Computed values

ordered Cd0.5Hg0.5Br2 (space group P-4m2, No. 115) by PET-MAD-S 1.6+D3(BJ) (machine-learned potential) => heat of formation -0.9 eV/atom
Al2InO6Sc (space group R3, No. 146) by DFT-PBEsol => heat of formation -2.9 eV/atom